* tetragonal HfPd$_{6}$Au (P4/mmm): DFT-r2SCAN C$_{11}$ 277 GPa, C$_{12}$ 104 GPa, C$_{13}$ 164 GPa, C$_{33}$ 232 GPa, C$_{44}$ 91.6 GPa, C$_{66}$ 31.7 GPa
* tetragonal Ca$_{2}$IrPt$_{3}$Ge$_{4}$ (P$\bar{4}$m2): DFT-r2SCAN Bader partial charge averaged over Ca sites 1.45 e, Bader partial charge averaged over Ir sites -0.77 e, Bader partial charge averaged over Pt sites -1.16 e, Bader partial charge averaged over Ge sites 0.34 e
* trigonal Ba$_{6}$Ru$_{3}$O$_{12}$Cl$_{2}$ (P$\bar{3}$m1): DFT-r2SCAN Bader partial charge averaged over Ba sites 1.62 e, Bader partial charge averaged over Ru sites 1.92 e, Bader partial charge averaged over O sites -1.15 e, Bader partial charge averaged over Cl sites -0.85 e
* Pd2AuZn6 (P-62m): DFT-r2SCAN Pd 4d projected DOS at the Fermi level (states/eV per Pd atom) 0.21, Au 5d projected DOS at the Fermi level (states/eV per Au atom) 0.072, Zn 3d projected DOS at the Fermi level (states/eV per Zn atom) 0.006